Simulation summary

crystal; space group; case; functional; remark; result
silicon; -; nitrogen in an interstitial position, charge 0, spin 1/2, about Cs symmetry, nucleus: Si with 1 N at 1.78 Å and 4 Si at 2.33 to 2.65 Å, 2.65 Å from the atom with the most spin; r2SCAN on HSE06 geometries; -; net spin on the atom (in its Voronoi cell) 0.022 electrons
InGaZnO₄ (amorphous); -; "O atom (bonded to 3 Zn; to 4 Zn without the defect; 1.76 Å from the defect) at interstitial H (charge -1; as a hydroxyl; nearest metals Zn at 2.4 Å, Zn at 2.4 Å, Zn at 2.4 Å, Zn at 2.9 Å and Zn at 3.0 Å)"; HSE06 on r2SCAN geometries; "such values missed their lab check; a learned potential made the glass; metals trap two of the electrons, and in HSE06 such forms are almost never as stable as charge +1; includes a lasting rearrangement of the glass"; quadrupole coupling C_Q of ¹⁷O 3.91 MHz
MgO; Fm-3m; Cl on O's site, charge +1, no free-carrier scattering, 1e20 defects/cm³; HSE06 (partly with r2SCAN force constants) + T-matrix and Boltzmann transport; "the same calculation in r2SCAN missed its lab check on dopants that give free carriers; the defect's scattering is probably a little low"; "mean phonon-defect scattering rate from the force-constant change alone (2 THz) 0.093 ns⁻¹; mean phonon-defect scattering rate from the force-constant change alone (3 THz) 0.64 ns⁻¹; mean phonon-defect scattering rate from the force-constant change alone (4 THz) 2.6 ns⁻¹; mean phonon-defect scattering rate from the force-constant change alone (6 THz) 27 ns⁻¹; mean phonon-defect scattering rate from the force-constant change alone (8 THz) 180 ns⁻¹; mean phonon-defect scattering rate from the force-constant change alone (12 THz) 200 ns⁻¹"
orthorhombic hafnium oxide; Pca2₁, No. 29; hydrogen-on-oxygen substitution, 4a site, nearest neighbours 4 Hf + 3 O, d_avg = 2.33 Å; r2SCAN meta-GGA; this charge state isn't settled; Bader charge of the H atom (defect charge -3) -0.70 e
WC; P-6m2; free-standing 0.85 nm diameter [2-1-10] nanowire, 16 atoms per repeat, as W8C8, 300 K, current along the wire; PBEsol + non-self-consistent spin-orbit coupling on rescaled r2SCAN geometries; "not checked against measurements; functionals differ widely on its moments; its moments gain little, and may vanish with more k-points; run without spin, though it may be magnetic"; "ballistic conductance (Fermi level shifted by -0.2 eV) 4.55 G₀; ballistic conductance (Fermi level shifted by -0.1 eV) 5.58 G₀; ballistic conductance (Fermi level shifted by +0.1 eV) 5.42 G₀; ballistic conductance (Fermi level shifted by +0.2 eV) 6.69 G₀"
gaseous RhI2; -; name: rhodium diiodide; ωB97M-V//ωB97X-D3(BJ); a ground state's spin is unsure; "Rh 4d share of the orbital emptied by vertical ionization 85 %; I 5p share of the orbital emptied by vertical ionization 15 %; root-mean-square radius of the orbital emptied by vertical ionization 1.4 Å"
AlN (wurtzite), In content 50% of cation sites; -; fully relaxed, single Al₂₄In₂₄N₄₈ SQS, single domain; HSE06 hybrid DFT; the same calculation in r2SCAN+rVV10 missed its lab check; "piezoelectric constant d33 6.1 pm/V; piezoelectric constant d31 -2.8 pm/V; piezoelectric constant d15 -4.8 pm/V; piezoelectric constant d33,f of a clamped film (along c) 4.20 pm/V"
Cu2O(100) with 5.6 bridging OH per nm² (a model of copper's native oxide); -; reaction O-H* + Mo(cht)(CO)3 → O-Mo(CO)3(cht·H)* (Mo(cht)(CO)3 = tricarbonyl(cycloheptatriene)molybdenum), 1.43 nm² cell; r2SCAN+rVV10; -; "length of the new H-C bond in the product 1.10 Å; length of the new Mo-O bond in the product 2.13 Å"